Calculated properties

formula	space group	system	theory	remark	result
tricarbonyl(1,3-cyclohexadiene)ruthenium adsorbed on bare Mo(110)	-	coverage 0.89 per nm², intact	r²SCAN+rVV10	this method missed its lab check	E<sub>ad</sub> (negative values indicate attraction to the surface) -5.62 eV
anatase TiO<sub>2</sub> supercell of 8 formula units with 2 Ti replaced by Zn and 2 O vacancies	-	lowest-energy arrangement identified, zero stress, space group P21, ideal anatase setting with a ≤ b, monodomain, clamped (constant-strain) response at 0 K	DFT (LDA)	the same calculation in r2SCAN+rVV10 missed its lab check; the anatase cell is probably only metastable; the anatase cell is partly reconstructed	b-axis relative permittivity between −1 and +1 MV/cm 33.4; ΔP<sub>b</sub> from 0 to 1 MV/cm (E ∥ b) 2.87 μC/cm²; stored energy density at 1 MV/cm along the b axis 1.44 J/cm³
rearranged m-HfO<sub>2</sub>(001) slab with HF adsorbed on the bare surface at an areal density of 11.4 nm⁻²	-	surface area of 1.05 nm² per cell	HSE06//r²SCAN+rVV10	a rebuilt layer, which a real surface needn't reach	E<sub>VBM</sub> − E<sub>vac</sub> for the upper half of the slab -7.98 eV; conduction band edge of the slab's upper half on the absolute (vacuum) scale -1.85 eV
single adsorbed Ru atom at a B step on Ru(0001) with a triangular microfacet and an ordered Al in every third edge site	-	-	RPBE	functionals disagree on its spin; the added element's arrangement is assumed	adatom energy at the step bottom relative to the terrace -0.355 eV
Si(100)-(2×1):H with one H on each dimer atom	-	etch step Cl2(g) → Cl (on a further Si) + Cl (on the site's own Si and its neighbour Si), with the surface's Si-Si parted (the first reaction of Cl2 near the Si-H end group's bond of (*Si)2(*SiH)SiH), surface area of 1.18 nm² per cell	rev-vdW-DF2//r²SCAN+rVV10	not checked against measurements	reactant adsorption energy before reaction (negative means binding) -0.29 eV; reaction energy referenced to the separated reactants -1.53 eV
AlN	-	B<sub>Al</sub>-C<sub>N</sub>, charge -1, atom: B with 1 C at 1.63 Å and 3 N at 1.69 to 1.74 Å, part of the defect	r²SCAN ΔSCF	such values missed their lab check, which had only other elements	B 1s core-level shift with respect to B_Al in the 0 charge state -1.47 eV; initial-state term of ΔE<sub>B</sub>(B 1s) (reference: B on the Al site, defect charge 0) -1.31 eV; final-state screening term in ΔE<sub>B</sub>(B 1s) relative to B_Al(q = 0) -0.16 eV
amorphous InGaZnO<sub>4</sub> quenched at 3 K/ps	-	O atom (neighbours Ga at 1.88 Å (which has 4 O), Ga at 1.92 Å (3 O), Zn at 1.98 Å (4 O), Zn at 2.19 Å (4 O); 2.12 Å from the defect) at an O vacancy (charge 0; the missing O was bonded to 1 In, 1 Ga and 1 Zn; nearest metals Ga at 1.5 Å, Zn at 1.8 Å, In at 1.8 Å, In at 3.4 Å and Zn at 3.4 Å), convolved with a 1 eV broadening function, energies calibrated on the observed peak of ZnO	r²SCAN with a full core hole	not checked against measurements; a learned potential made the glass	X-ray absorption cross-section σ at O K-edge peak 1 of 3 0.97 Mb; O K-edge XANES peak height (absolute cross section, 2nd of 3 peaks) 1.10 Mb; oxygen K-edge X-ray absorption cross section at peak 3 of 3 0.68 Mb
P–Lu pair (neutral atoms, isolated)	-	lowest state found, E(AB) − E(A) − E(B)	scalar-relativistic Hartree-Fock	not checked against measurements	interatomic potential at 1.2 Å 52.52 eV; interatomic potential at 1.3 Å 34.79 eV; interatomic potential at 1.4 Å 23.42 eV; interatomic potential at 1.5 Å 15.72 eV; interatomic potential at 1.6 Å 10.44 eV; interatomic potential at 1.8 Å 3.943 eV
gas-phase dissociation PCl2(SMe)⁻ → PCl2⁻ + SMe	-	-	ωB97M-V//ωB97X-D3(BJ)	not checked against measurements	D(0 K) 2.16 eV
RuAl	Pm-3m	Ar trapped at a vacancy of Al	r²SCAN+rVV10 on rescaled r²SCAN geometries	not checked against measurements; the small cell strains the interstitial, raising its energy; the lone vacancy reconstructs, with one Ru atom moved from its own site to a site of Al	log₁₀ c<sub>v</sub> for 50% Ar trapping at 100 °C (c<sub>v</sub> in vacancies per host atom) -80.0; log₁₀ c<sub>v</sub> for 50% Ar trapping at 400 °C (c<sub>v</sub> in vacancies per host atom) -44.2; log₁₀ c<sub>v</sub> for 50% Ar trapping at 800 °C (c<sub>v</sub> in vacancies per host atom) -27.6
Mo(PF3)5 adsorbed on Si-terminated tetragonal MoSi2(112)	-	-	r²SCAN+rVV10//rev-vdW-DF2	the same calculation in rev-vdW-DF2 missed its lab check	formation energy (reference phases: Mo(s), HF(g), PH<sub>3</sub>(g), H<sub>2</sub>(g)) -11.53 eV
fragmentation of surface-bound Mo(NH<sub>3</sub>)Cl into surface-bound MoCl and NH<sub>3</sub> on the (001) face of beta-Mo<sub>2</sub>N terminated by molybdenum and nitrogen	-	-	harmonic transition-state theory on RPBE//rev-vdW-DF2	-	log10 of the rate constant of the forward reaction in s⁻¹ at 200 °C 2.8; log10 of the rate constant of the forward reaction in s⁻¹ at 300 °C 4.5; log10 of the rate constant of the forward reaction in s⁻¹ at 400 °C 5.7
amorphous Al2O3 with 7.2 OH per nm²	-	reaction O-H* + MoO2Cl2 → O-MoO2Cl* + HCl at a full inhibitor layer of CF3C2H4SH (bound by CF3C2H4SH + OH* → C3H4SF3* + H2O; 2.7 per nm²), less one molecule per cell,, 1.11 nm² cell	rev-vdW-DF2//r²SCAN+rVV10	not checked against measurements; one patch of a glass that a learned potential made; the slab has a lower form	ΔE, separated reactants → adsorbed products -0.56 eV; ΔE, separated reactants → separated products -0.29 eV
CH<sub>2</sub>CC adsorbed on the Al/Ir-terminated IrAl(110) surface	-	-	rev-vdW-DF2	-	adsorbate net charge from Bader charge analysis -1.06 e; adsorption-induced work function change at a coverage of one adsorbate per 1.02 nm² -0.41 eV; maximum harmonic vibrational wavenumber of the adsorbate 3092 cm⁻¹
atomic Cl adsorbed on hydroxylated bixbyite Y2O3(111), with 3.1 bridging OH per nm²	-	coverage of 0.52 nm⁻²	rev-vdW-DF2//r²SCAN+rVV10	not checked against measurements; the gap nearly closes, so it's sensitive to the cell and method	E<sub>ad</sub> (negative values indicate attraction to the surface) -2.36 eV; ΔE<sub>ads</sub> relative to ½ Cl<sub>2</sub>(g) -0.95 eV
methylated amorphous SiO<sub>2</sub> as a model for SiOCH, with 2.8 Si–CH<sub>3</sub> nm⁻² and 1.4 OH nm⁻²	-	dicarbonyl(cyclopentadienyl)(ethyl)ruthenium adsorbed, A = 1.45 nm² per cell	transition-state theory on rev-vdW-DF2//r²SCAN+rVV10	not checked against measurements; one patch of a glass that a learned potential made; the slab may have a lower form	Arrhenius activation energy of molecular desorption at 250 °C 0.58 eV; log10(k<sub>des</sub>/s⁻¹) for molecular desorption at 150 °C 11.4; log10(k<sub>des</sub>/s⁻¹) for molecular desorption at 250 °C 12.8
N_O defect in a-In-Ga-Zn-O with a cation ratio of In:Ga:Zn = 2:1:2	-	O site with Ga–O = 1.90 Å and Zn–O = 2.05, 2.05, 2.05 Å before defect formation	DD-PBE0	a learned potential made the glass; not checked against measurements, and a related check on crystals missed; a single hole may be bound too weakly; one site in one model	effective U parameter (correlation energy) -1.06 eV
single Na atom on freestanding 1T-ZrS<sub>2</sub> monolayer with two S vacancies at nearest sites on opposite faces	-	-	r²SCAN+rVV10	this method missed its lab check; the empty opening is metastable	penetration transition-state energy vs. free atom -0.30 eV; transition-state energy for passing through the sheet, relative to bulk Na 0.83 eV; transition-state energy for passing through the sheet, relative to an adatom on the pristine sheet 2.32 eV
the gas-phase reaction Sn(NHtBu)4 → Sn(NH2)(NHtBu)3 + Me2C=CH2	-	-	ωB97M-V//PBE0-D3(BJ)	not checked against measurements	ΔrH(298 K) 65.3 kJ/mol; Gibbs free energy change of the reaction at 298 K and 1 bar 5 kJ/mol; Gibbs free energy change of the reaction at 500 K and 1 bar -37 kJ/mol; Gibbs free energy change of the reaction at 700 K and 1 bar -80 kJ/mol
4H-SiC	-	C<sub>i</sub> center, 4H polytype, charge +1, spin 1/2, about C1 symmetry, nucleus: C with 4 Si at 1.84 to 1.89 Å, 2.79 Å from the atom with the most spin	PBEsol on HSE06 geometries	-	¹³C Fermi contact term a 19.3 MHz; b(¹³C) (where A∥ = a + 2b) 3.78 MHz; integrated spin magnetization in the atom's Voronoi volume 0.038 electrons
otherwise clean Si(001)-2×1, with its top layer of Ge	-	reaction GeH2* → Ge* + H2(g) (elimination from an adsorbed fragment; the group's H leaves with one of its own H atoms) bridging the two atoms of one dimer (Ge and Ge), 2.36 nm² cell	RPBE//r²SCAN+rVV10	not checked against measurements; the surface rearranged as it relaxed	ΔE to the non-interacting products (reaction energy) 0.24 eV; reaction energy to the adsorbed products, before desorption 0.26 eV; energy of desorption of the gaseous product -0.02 eV
clean (100)-oriented TiN surface	-	reaction MoCl5 → MoCl4* + Cl* at a full inhibitor layer of benzenethiol (bound by PhSH → C6H5S* + ½ H2; 2.8 per nm²), less one molecule per cell,, A = 1.78 nm² per cell	optB88-vdW//r²SCAN+rVV10	not checked against measurements; an unconfirmed saddle; the inhibitors move aside, over an unknown barrier	E<sub>TS</sub> relative to the separated reactants -3.93 eV; transition-state energy relative to the adsorbed state 1.05 eV; ΔE<sub>TS</sub>, inhibited minus uninhibited surface, each at its best site 1.14 eV
gaseous Al(vinyl)Cl2	-	name: dichloro(vinyl)aluminium	ωB97M-V without VV10//ωB97X-D3(BJ)	-	dipole moment μ 2.14 D
Ruddlesden-Popper-type Sr<sub>3</sub>Ti<sub>2</sub>O<sub>7</sub> with 1 La and 1 Al substituting for Sr and Ti, respectively, per 2 formula units	-	lowest arrangement found, stress-free, space group Amm2, the ideal Ruddlesden-Popper cell's axes a ≤ b	r²SCAN+rVV10	not checked against measurements; functionals disagree on whether it's polar; includes local shifts around the defects	mean polar displacement Δ_Ti along a 0.000 angstrom; avg. Ti polar shift ∥ b 0.000 angstrom; mean polar displacement Δ_Ti along c 0.003 angstrom; polarization P from ionic displacements and formal charges 0.3 μC/cm²
orthorhombic Pca2_1 ZrO<sub>2</sub> with Y and Ga on 3.12% and 3.12% of the cation sites and compensating V_O on 1.56% of the O sites	-	cell and ions relaxed to zero stress, single Zr<sub>30</sub>YGaO<sub>63</sub> SQS cell	DFT-PBEsol	not checked against measurements	average high-frequency dielectric constant ε<sub>∞</sub> 5.43
isolated Cu adatom on Ta(110) whose top layer contains Ni at a fraction of 1/4	-	-	DFT-PBEsol	the added element's arrangement is assumed	energy change on exchange with a surface atom 0.443 eV
freestanding ZrO<sub>2</sub> membrane with (-111) faces and 6 cation layers, derived from the monoclinic P21/c polymorph	-	bare, doped with 1 Si for Zr per 44 Å² cell, dopants in the second cation layer	r²SCAN+rVV10	not checked against measurements; the k-mesh can miss a band edge	ionisation energy I for the face near the dopant sites 6.70 eV; ionisation potential of the surface furthest from the dopants 6.84 eV; electron affinity of the surface near the dopants 2.79 eV; far-side electron affinity 2.93 eV; computed bandgap (counting any surface states) 3.9 eV
hydroxylated monoclinic ZrO<sub>2</sub> (-111) surface with a bridging OH density of 4.5 nm⁻²	-	reaction MoO2Br2 → MoO2Br* + Br*, A = 1.33 nm², P = 10 Pa	transition-state theory on HSE06-D3(BJ)//r²SCAN+rVV10	r2SCAN+rVV10 missed its lab check on sticking probabilities; an approximate top, which may be no true saddle; an unconfirmed saddle; includes a rearrangement of the surface; the adsorbed molecule has a nearly broken bond; with estimated vibrations	lg(k/s⁻¹) for the reaction starting from the adsorbed state, 250 °C 11.9
amorphous oxide with a metal composition of In:Ga:Zn = 2:1:1	-	In atom (bonded to 6 O; 3.91 Å from the defect) at interstitial H (charge -1; as H on metal; nearest metals In at 1.8 Å, In at 1.9 Å, Ga at 2.8 Å, In at 3.4 Å and Ga at 3.5 Å)	LAK on r²SCAN geometries	such values missed their lab check, which had only other elements; a learned potential made the glass; usually not the lowest form at this charge	quadrupole coupling constant C_Q of ¹¹⁵In 122 MHz
bare CoSi2(111), ending in a Si-Co-Si trilayer	-	S atom (bonded to 3 Si of the surface) of adsorbed atomic S, coverage 0.91 per nm²	r²SCAN ΔSCF on r²SCAN+rVV10 geometries	its lab check passed, but had no case like this; a bond of the surface opens	S 2p3/2 BE (vs. E<sub>F</sub>, one-point calibration to experiment) 161.64 eV
reaction Rh(C2H4)2(Cp)* → Rh(cyclo[CCHCHCHCH])(C2H4)2* + H* on Al/Rh-terminated RhAl(110)	-	-	RPBE//rev-vdW-DF2	-	transition-state level on the energy profile, with the gas-phase reactant as zero 1.05 eV
SiO2 on Si(001) (model 2)	-	O atom (bonded to 2 Si at 1.61 to 1.65 Å with an angle of 137°; 2.3 Å from the defect's centre; 0.3 Å into the amorphous SiO2 from the interface) at an O vacancy with added H (charge -1; 1.1 Å into the Si from the interface) in a stack	r²SCAN ΔSCF on HSE06 geometries	atoms' shifts narrowly missed their lab check; one small model of the interface; the passivant doesn't stay bonded at the defect	O 1s chemical shift relative to the same atom in the absence of the defect -0.41 eV